DFT results

At the DFT-PBEsol level, β-LiAl (Fd-3m) (+1.5% uniaxial strain along [111]) shows an intrinsic resistivity at 300 K of 33.6 μΩ cm. As measured, unstrained LiAl (NaTl type, Fd-3m) has a resistivity of 10 μΩ cm (approximate value).